a-La$_2$O$_3$/a-HfO$_2$ interface with a nearby oxygen vacancy (d = 0.5 Å from interface 1 into a-HfO$_2$, first shell 2 Hf / 2 La) was studied in HSE06 (remark: one site in one model; shallow levels aren't counted; a lower structure may be missing), where its preferred charge state for a Fermi level at the valence band top of amorphous La$_2$O$_3$ equals 2 e and its stable defect charge for the Fermi level at the bottom of the conduction band of amorphous La$_2$O$_3$ equals -2 e.